{"compound": "Li2BaTiO4", "space_group": "#121", "method": "DFT (r2SCAN)", "lowest zone-centre optic mode frequency (negative when imaginary) [cm-1]": 140.5, "mean high-frequency relative permittivity": 3.489, "long-wavelength refractive index n_∞ averaged over polarisation directions": 1.868, "birefringence (n_e − n_o)": 0.033}
{"compound": "SiSn", "space_group": "#186", "method": "DFT-PBEsol", "remark": "doubtful", "orientation-averaged phonon thermal conductivity at 300 K [W/(m·K)]": 60.74, "lattice thermal conductivity κ_⊥ (normal to c) at 300 K [W/(m·K)]": 64.19, "c-axis lattice thermal conductivity at 300 K [W/(m·K)]": 53.86, "direction-averaged lattice contribution to the thermal conductivity at 300 K with every element isotopically pure [W/(m·K)]": 70.95}
{"compound": "Hf3Rh6ZnGa2", "space_group": "#71", "method": "vdW-DF-C09", "remark": "doubtful: it includes the strain energy of another functional's geometry", "heat of formation [eV atom⁻¹]": -0.88}
{"compound": "BaYNO", "space_group": "#123", "method": "DFT-PBEsol", "remark": "without LO-TO splitting", "highest optical phonon frequency at Γ [cm-1]": 391}
{"compound": "In2AlP3", "space_group": "#8", "method": "DFT (r2SCAN)", "heat of formation [eV atom⁻¹]": -0.09}
{"compound": "GdGeO", "space_group": "#12", "method": "DFT-PBEsol", "crystal density [g cm⁻³]": 7.620, "mean nearest-neighbour (NN) spacing [angstrom]": 2.353, "cell parameter a [angstrom]": 6.669, "b lattice parameter [angstrom]": 3.852, "c lattice constant [angstrom]": 8.634, "cell angle beta (conventional cell) [°]": 104.9}
{"compound": "LuYTl2Te3S", "space_group": "#6", "method": "DFT-PBEsol", "remark": "doubtful", "conduction-band effective mass [m0]": 0.72}
{"compound": "Ta2HfC2Si", "space_group": "#107", "method": "r²SCAN+SOC", "heat of formation [eV atom⁻¹]": -0.41}
{"compound": "Ca3MgSe4", "space_group": "#221", "method": "TASK", "harmonic mean of the directional hole effective masses [m0]": 0.473}
{"compound": "Ce3CrN", "space_group": "#221", "method": "DFT (r2SCAN)", "remark": "doubtful", "lowest zone-centre optic mode frequency (negative when imaginary) [cm-1]": 56.13}
{"compound": "CsRbLi4BiSb", "space_group": "#25", "method": "PBEsol+D3(BJ)", "average volume per atom [Å³ per atom]": 28.5}
{"compound": "HfTaSi2C4", "space_group": "#156", "method": "DFT (r2SCAN)", "average volume per atom [Å³ per atom]": 12.7}
{"compound": "Y3PtAl3Sn2", "space_group": "#189", "method": "DFT-PBEsol", "ρ_ab (phonon-limited, 300 K) [μΩ-cm]": 49.46, "e-ph resistivity at 300 K (I ∥ c) [μΩ-cm]": 75.08, "electron-phonon coupling strength λ": 0.608, "electron mean free path λ (300 K) [nm]": 4.960}
{"compound": "AgCr4NiTe8", "space_group": "#216", "method": "DFT-PBEsol", "crystal density [g cm⁻³]": 6.843, "mean nearest-neighbour (NN) spacing [angstrom]": 2.583, "cell parameter a [angstrom]": 11.06, "⟨d_NN⟩ (Te site, 4-fold coordination) [angstrom]": 2.649}
{"compound": "TaNO", "space_group": "#12", "method": "DFT (r2SCAN)", "relative energy E_rel (reference: P21/c structure) [meV per atom]": 38.93}
{"compound": "In4BN2Sb3", "space_group": "#160", "method": "r²SCAN+D3(BJ)-ATM", "remark": "doubtful", "DOS within ~0.2 eV of E_F [states/eV per atom]": 0.311}